Computed values

Calculations on the orthorhombic Nb$_3$CN$_2$ (010) surface (Immm) (film 6.6 angstroms in thickness) with GGA-PBE yield an average nearest-neighbor distance of 2.140 angstrom, a film thickness t from the outermost nuclear positions of 4.701 angstrom and a shortest nearest-neighbor distance of 2.063 angstrom.